Computed values

* MgV2S4 (space group Pnnm): PBEsol (remark: doubtful) electron band mass 0.86 m₀
* C10H4N2S2 (space group P-1), -0.5% (010) biaxial strain: HSE06+D3 (remark: doubtful) electron band mass 2.25 m₀
* MgW5Se8 (space group F-43m): r2SCAN (remark: doubtful: the gap is so narrow that the bands may be inverted) electron band mass 0.37 m₀
* Cs2NaNF6 (space group Fm-3m), under an applied pressure of 6 GPa: r2SCAN electron band mass 1.57 m₀